Cu3AsTe4 in I-42m, (111) surface
functional: r2SCAN+rVV10
surface energy: 0.5 J/m²

Co3F4O2 in P21/c, element: Co
functional: r2SCAN+U+V (U and V by linear response)
largest moment of an atom by r2SCAN+U+V: 2.89 μB